Computed values

Within PBEsol, harmonic, BiGaO3 in Cm, monoclinic is found to have a lowest optical phonon at Γ (negative if imaginary) by PBEsol of 74 cm⁻¹, a highest phonon at Γ without the LO shift by PBEsol of 631 cm⁻¹, a lowest phonon among the waves that double the cell (negative if imaginary) by PBEsol of 6 cm⁻¹, a most imaginary phonon (negative, or 0 if there is none) by PBEsol of 0 cm⁻¹, a top of the phonon spectrum by PBEsol of 702 cm⁻¹ and a mean phonon frequency by PBEsol of 307 cm⁻¹.
Within PBEsol, harmonic, RbLu2ScO5 in P-6m2, hexagonal is found to have a lowest optical phonon at Γ (negative if imaginary) by PBEsol of 52 cm⁻¹, a highest phonon at Γ without the LO shift by PBEsol of 616 cm⁻¹, a lowest phonon among the waves that double the cell (negative if imaginary) by PBEsol of 26 cm⁻¹, a most imaginary phonon (negative, or 0 if there is none) by PBEsol of 0 cm⁻¹, a top of the phonon spectrum by PBEsol of 704 cm⁻¹ and a mean phonon frequency by PBEsol of 291 cm⁻¹.